Calculated properties

compound & system & method & remark & result \\
\hline
substrate-free ZrO2 film with a thickness of 6 cation layers, cut parallel to the (100) plane of the polar Pca21 crystal & polarization along c, NH3 adsorbed on both sides, 2 per side per 26 Å² surface cell & LDA on r2SCAN+rVV10 geometries & not checked against measurements; sensitive to the arrangement of H & magnitude of the difference between its faces' vacuum levels 0.00 eV \\
t-Hf0.5Zr0.5O2 (001) slab in vacuum (P42/nmc, 6 cation layers) & alternating Hf/Zr planes, NH replacing O at a coverage of 2 per 26 Å² per side, indexed to a 3.6 × 3.6 × 5.2 Å cell & r2SCAN+rVV10 & not checked against measurements; it may have no barrier to the lower form; sensitive to the arrangement of H; only metastable & magnitude of the difference between its faces' vacuum levels 0.00 eV; change in ionisation energy from the bare film (from the bulk band edge, mean of both faces) -1.82 eV \\
vacuum-separated HfO2 (111) slab containing 5 cation layers and constructed from the monoclinic structure (space group P21/c) & NH3 adsorbed on both faces, 1 per 49 Å² on each & PBEsol on r2SCAN+rVV10 geometries & not checked against measurements; sensitive to the arrangement of H & magnitude of the difference between its faces' vacuum levels 0.00 eV \\
freestanding Ga2O3 membrane with (001) faces and 6 cation layers, taken from the β polymorph (C2/m) & orientation referred to a 12.2 Å × 3.0 Å × 5.8 Å cell, 2×1 periodic cell, after adsorption of 4 H2O per 37 Å² on each face & LDA on r2SCAN+rVV10 geometries & not checked against measurements; some molecules are loosely bound and turn easily; sensitive to the arrangement of H & magnitude of the difference between its faces' vacuum levels 0.00 eV \\